Simulation summary

Calculations on marcasite-type OsAs2 with PET-MAD-S 1.6 (machine-learned potential) yield a bulk modulus B_0 of 162 GPa.